Simulation summary

With DFT-PBE, we obtain for TiFe (space group Pm-3m, #221) (remark: doubtful) a density of states within about 0.2 eV of the Fermi level of 0.272 states/eV per atom. With DFT-PBE, we obtain for ordered Hf0.5Zr0.5N (space group P4/nmm, #129) a density of states within about 0.2 eV of the Fermi level of 0.311 states/eV per atom. With DFT-PBEsol, we obtain for AlZrCN (space group P4/mmm, #123) a density of states within about 0.2 eV of the Fermi level of 0.245 states/eV per atom. Calculations on Ta2NbW2C5 (space group R-3m, #166) (at p = 7.5 GPa) with RPBE yield a density of states within about 0.2 eV of the Fermi level of 0.315 states/eV per atom. With DFT-PBEsol, we obtain for VNiSi4 (space group R-3m) a density of states within about 0.2 eV of the Fermi level of 0.557 states/eV per atom. Calculations on Li2NbOsO6 (space group R3) (+2.4% biaxial strain in the (0001) plane) with DFT-r2SCAN yield a density of states within about 0.2 eV of the Fermi level of 0.562 states/eV per atom. Calculations on TiSi2 (space group Fm-3m) with DFT-PBE yield a density of states within about 0.2 eV of the Fermi level of 1.063 states/eV per atom, a mean Fermi velocity of 3.720 10⁵ m/s, a spin polarisation near the Fermi level of 15.75 % and a largest spin moment on one atom of 0.229 μB. With DFT-PBEsol, we obtain for NiRu (space group P4/mmm, #123) a density of states within about 0.2 eV of the Fermi level of 1.371 states/eV per atom, a shear modulus (Hill average) of 133.5 GPa, a Young's modulus (Hill average) of 346.8 GPa, an elastic constant C11 of 438.2 GPa, an elastic constant C12 of 211.9 GPa and an elastic constant C13 of 228.9 GPa. With DFT-PBE, we obtain for FeNbSe4 (space group P-6m2, #187) (remark: doubtful: the run may have ended in a false, metastable or unconverged electronic or spin state) a density of states within about 0.2 eV of the Fermi level of 1.023 states/eV per atom and a largest spin moment on one atom of 0.000 μB. Calculations on Al3AgSn (space group Cm, #8) with DFT-PBE yield a density of states within about 0.2 eV of the Fermi level of 0.408 states/eV per atom. Calculations on Al2Se2Te (space group R3m, #160) with r²SCAN+D4 yield a density of states within about 0.2 eV of the Fermi level of 0.184 states/eV per atom. Calculations on NbMoCN (space group C2) with rSCAN yield a density of states within about 0.2 eV of the Fermi level of 0.153 states/eV per atom. Calculations on LaRu3Si2 (space group P6/mmm, #191) ((0001) in-plane biaxial strain of -2.4%) with DFT-PBEsol (remark: doubtful) yield a density of states within about 0.2 eV of the Fermi level of 0.959 states/eV per atom. Calculations on MnFePd6 (space group P4/mmm) (on the lattice of MnFeNi6) with optB86b-vdW yield a density of states within about 0.2 eV of the Fermi level of 0.772 states/eV per atom, a spin polarisation near the Fermi level of -4.86 % and a largest spin moment on one atom of 3.298 μB. Calculations on a sheet of TaWSe4 (+4.8% uniaxial strain along a shortest lattice vector, other dimensions held) with DFT-r2SCAN yield a density of states within about 0.2 eV of the Fermi level of 0.419 states/eV per atom. With WC, we obtain for NiCu3As2 (space group P-4m2, #115) a density of states within about 0.2 eV of the Fermi level of 0.408 states/eV per atom.